Calculated properties

compound  case  method  remark  result
glassy SiO2  one Ne atom, at one supercell's bottleneck, ringed by 7 Si and 7 O atoms and centred 2.05 Å from the nearest atom of the empty host, with a closest Ne–O contact of 2.49 Å  r2SCAN on r2SCAN+rVV10 geometries  not checked against measurements; a learned potential made the glass  barrier to permeation (highest point of the easiest path through the glass, relative to the free gas) 0.36 eV; barrier to diffusion (highest point of the easiest path through the glass, relative to the lowest site) 0.43 eV
amorphous Si40O40N18C10H14 cell representing SiOCN with 11 at.% H  one N2 molecule, at one cell's bottleneck, in a ring of 10 Si, 2 C, 2 N and 6 O atoms, centred 2.19 Å from the nearest atom of the undisturbed glass, closest contact N to H 2.31 Å  r2SCAN+rVV10  not checked against measurements; the glass is a bond-switching model; for the intact gas, which may also react with the glass  barrier to permeation (highest point of the easiest path through the glass, relative to the free gas) 0.80 eV; barrier to diffusion (highest point of the easiest path through the glass, relative to the lowest site) 1.10 eV; zero-point correction to the barrier to permeation 0.06 eV
organosilicate glass (SiCOH) with two methyl groups to three Si (modelled as Si27C18O45H54)  one HCl molecule, at one cell's bottleneck, centred 2.34 Å from the nearest atom of the undisturbed glass, closest contact H to H 1.97 Å  rev-vdW-DF2 on r2SCAN+rVV10 geometries  not checked against measurements; the glass is a bond-switching model; one of the path's saddles is unconfirmed, so the barrier may be too low; a lower path may be missing; the top is approximate, as no saddle converged  barrier to permeation (highest point of the easiest path through the glass, relative to the free gas) -0.02 eV; barrier to diffusion (highest point of the easiest path through the glass, relative to the lowest site) 0.38 eV
hydrogenated amorphous SiC with 42 atomic percent hydrogen (simulated as Si40C44H60)  one Xe atom, passing through the bottleneck of one cell (ring of 10 Si and 10 C), centred 1.31 Å from the nearest atom of the undeformed glass, tightest contact Xe to H at 2.27 Å  r2SCAN on r2SCAN+rVV10 geometries  not checked against measurements; the glass is a bond-switching model  barrier to permeation (highest point of the easiest path through the glass, relative to the free gas) 4.07 eV; barrier to diffusion (highest point of the easiest path through the glass, relative to the lowest site) 4.07 eV
amorphous SiO2 with one OH group to six Si (modelled as Si36O75H6)  one NH3 molecule, at one cell's bottleneck, in a ring of 10 Si and 10 O atoms, centred 2.37 Å from the nearest atom of the undisturbed glass, closest contact H to O 1.88 Å  r2SCAN on r2SCAN+rVV10 geometries  not checked against measurements; the glass is a bond-switching model; a lower path may be missing  barrier to permeation (highest point of the easiest path through the glass, relative to the free gas) 0.43 eV; barrier to diffusion (highest point of the easiest path through the glass, relative to the lowest site) 0.94 eV
amorphous silicon oxycarbide with 9% C and no H (modelled as Si42C10O64)  one NH3 molecule, at one cell's bottleneck, in a ring of 14 Si, 2 C and 12 O atoms, centred 2.97 Å from the nearest atom of the undisturbed glass, closest contact H to O 2.45 Å  r2SCAN+rVV10  not checked against measurements; the glass is a bond-switching model; for the intact gas, which may also react with the glass; a lower path may be missing  barrier to permeation (highest point of the easiest path through the glass, relative to the free gas) -0.25 eV; barrier to diffusion (highest point of the easiest path through the glass, relative to the lowest site) 0.51 eV; zero-point correction to the barrier to permeation 0.04 eV